* Zr-Ag-Al compound Zr2AgAl (space group I4/mmm, no. 139): rev-vdW-DF2 density of states within about 0.2 eV of the Fermi level 0.896 states/eV per atom, mean Fermi velocity 3.927 10⁵ m/s
* Ir5Pt (space group P4/mmm): rSCAN density of states within about 0.2 eV of the Fermi level 0.993 states/eV per atom
* rock-salt InSe (space group Fm-3m, no. 225): PBEsol density of states within about 0.2 eV of the Fermi level 0.479 states/eV per atom, mean Fermi velocity 8.871 10⁵ m/s
* Fe-Ni-Al compound FeNi3Al4 (space group P4/mmm, no. 123), (100)-plane biaxial strain: +2.4%, cell clamped out of plane: rev-vdW-DF2 density of states within about 0.2 eV of the Fermi level 0.606 states/eV per atom, energy relative to the unstrained cell 14.75 meV/atom, mean in-plane stress, positive in tension 8.008 GPa
* PbCd4SeTe4 (space group I4/mmm, no. 139): HSE06 density of states within about 0.2 eV of the Fermi level 0.249 states/eV per atom
* palladium nickel aluminum phosphide (PdNi4AlP) (space group P4/mmm, no. 123): HISS density of states within about 0.2 eV of the Fermi level 0.110 states/eV per atom
* Ba-Ag-Zn-Ga compound BaAgZn2Ga (space group Imm2, no. 44), 4 GPa: AM05 density of states within about 0.2 eV of the Fermi level 0.484 states/eV per atom
* Hf2CO (space group P4/nmm, no. 129): GAM density of states within about 0.2 eV of the Fermi level 0.371 states/eV per atom, shear modulus (Hill average) 103.8 GPa, Young's modulus (Hill average) 263.7 GPa, elastic constant C11 366.6 GPa, elastic constant C12 164.0 GPa, elastic constant C13 78.96 GPa
* Nb3VC2N2 (space group Pmm2, no. 25): r2SCAN density of states within about 0.2 eV of the Fermi level 0.454 states/eV per atom
* CoAsTe (space group Pmn21, no. 31), cell parameters taken from IrAsTe: LAK density of states within about 0.2 eV of the Fermi level 0.097 states/eV per atom
* tin beryllium selenide (SnBeSe2) (space group P63mc, no. 186): rVV10 density of states within about 0.2 eV of the Fermi level 0.037 states/eV per atom
* Zr2MoC2N (space group P-3m1): HSE06 density of states within about 0.2 eV of the Fermi level 0.249 states/eV per atom